Simulation summary

Calculations on GaGeTe3 in P-31m with r2SCAN+D3(BJ) yield an E_form of -0.2 eV atom⁻¹.
With r²SCAN, we obtain for CaVGe3 in P6_3/mmc an E_form of -0.4 eV atom⁻¹.